When HCHO adsorbed on the Si-terminated HfSi(210) surface (b < c < a) is calculated with r2SCAN+rVV10//rev-vdW-DF2 (remark: the same calculation in rev-vdW-DF2 missed its lab check), the binding energy to the surface (negative if bound) is -2.08 eV and the ΔE_form with CH4, H2O and H2 gases as the energy reference is 0.53 eV.
When substitutional W at the Ti site 4.7 Å below the Si-terminated C54-TiSi2(111) surface (axes a < b < c) is calculated with rev-vdW-DF2 (remark: this method missed its lab check on pure metals; the clean surface is partly reconstructed), the energy to replace one titanium atom with tungsten using the elemental solids as reservoirs is 0.82 eV.
We ran r2SCAN meta-GGA on an O atom (neighbours Ga at 1.87 Å (which has 4 O), Ga at 1.93 Å (3 O), Zn at 1.96 Å (4 O), In at 2.64 Å (5 O); 2.91 Å from the defect) at an O vacancy (charge +1; the missing O was bonded to 1 In and 2 Ga; nearest metals Ga at 1.8 Å, Ga at 2.3 Å, In at 3.3 Å, In at 3.3 Å and Ga at 3.5 Å) in a-InGaZnO (In:Ga:Zn = 1:2:1) (remark: not checked against measurements; a learned potential made the glass; this form is never the stable one in HSE06) and found that its A_iso(¹⁷O) is -78.0 MHz, its ¹⁷O HFC tensor principal value of least magnitude is -68.0 MHz, its principal ¹⁷O hyperfine coupling constant of intermediate magnitude is -68.0 MHz and its principal value of A(¹⁷O) with the largest magnitude is -99.0 MHz.
When thiophene adsorbed on amorphous SiO2 film surface with an areal OH density of 4.1/nm² (1.45 nm² cell) is calculated with ωB97M-V//r2SCAN+rVV10 (remark: not checked against measurements; one patch of a glass that a learned potential made; the reference surface relaxed to a lower form; the slab has a lower form), the molecular adsorption energy (negative if bound) is -0.71 eV.